{"compound": "tetragonal LiAgIn2Se4 (lithium silver indium selenide)", "space_group": "I-4, tetragonal", "method": "HSE06 hybrid DFT", "calculated band gap [eV]": 1.78}
{"compound": "orthorhombic CdSiN2", "space_group": "Pna2_1, orthorhombic", "method": "an optimally tuned hybrid with spin-orbit coupling", "calculated band gap [eV]": 3.18}
{"compound": "orthorhombic Ba3GaSb3 (barium gallium antimonide)", "space_group": "Pnma, orthorhombic", "method": "HSE06 hybrid DFT", "calculated band gap [eV]": 0.83}
{"compound": "Ir5Sb3Te5Se2", "space_group": "Cm", "method": "HSE06 hybrid DFT", "calculated band gap [eV]": 0.17}